{"formula": "Cd4PbSe5", "sg": "Imm2", "xc": "mBJ", "electron effective mass [m_e]": 0.59}
{"formula": "C3Ge3Si4", "sg": "R3m", "case": "under uniaxial strain of +4.5% in the [11-20] direction", "xc": "PET-OMAD-S (machine-learned potential)", "volume [Å³/atom]": 15.1}
{"formula": "Pd6Ta7", "sg": "R-3m", "xc": "v2-sregTM", "density of states within about 0.4 eV of the Fermi level [states/eV per atom]": 0.872}
{"formula": "MgRuCo2C", "sg": "P4/mmm", "case": "+3% biaxial strain in the (001) plane, other dimensions held", "xc": "LDA", "density of states within about 0.2 eV of the Fermi level [states/eV per atom]": 1.079, "spin polarisation near the Fermi level [%]": -50.52, "largest spin moment on one atom [μB]": 0.809, "magnetocrystalline anisotropy (positive for an easy axis) [meV/atom]": -0.058, "magnetocrystalline anisotropy per volume (positive for an easy axis) [MJ/m³]": -0.809, "orbital moment of the most magnetic element [μB]": 0.023}
{"formula": "Al5Ga2P6As", "sg": "R3m", "xc": "PBEsol", "electron effective mass [m_e]": 0.33}
{"formula": "LiO6ScZr2", "sg": "R3", "xc": "PBEsol", "static dielectric constant": 24.1}
{"formula": "Mg2O4Si", "sg": "P-3m1", "xc": "rMS-RPBEl", "electron effective mass [m_e]": 0.41}
{"formula": "Br3La", "sg": "R-3", "xc": "rVV10", "hole mass (harmonic mean over directions) [m_e]": 1.094, "shear modulus (Hill average) [GPa]": 2.96, "Young's modulus (Hill average) [GPa]": 8.10, "elastic constant C11 [GPa]": 15.69, "elastic constant C12 [GPa]": 12.81}